{"formula": "KLiTa2O6", "sg": "R3", "case": "+2% uniaxial strain along [0001]", "xc": "SevenNet-l3i5 (machine-learned potential)", "remark": "doubtful", "average volume per atom [Å^3/atom]": 13.0}
{"formula": "ordered Ge0.75Si0.25", "sg": "P-4m2, #115", "xc": "DFT-PBEsol", "compression modulus [GPa]": 74}